SiF2I2* → SiF2I* + I* on the Ni/Si-terminated NiSi(010) surface (lattice parameters b < a < c); rev-vdW-DF2; stretched Si-I bond length in the TS geometry (bond breaking) 2.53 angstrom; abs(ν_imag) at the TS, rigid slab 57 cm-1; net adsorbate charge at the transition state from Bader analysis -0.02 e; ZPE correction to the forward barrier -0.01 eV